First-principles data

When SnSi₇C₆Ge₂ (space group Pm) is calculated with r2SCAN+D3(BJ)-ATM, the density of states within about 0.4 eV of the Fermi level is 0.095 states/eV per atom.
When BaSnO₂ (space group P2₁/c) is calculated with PBEsol, the static dielectric constant is 17.0.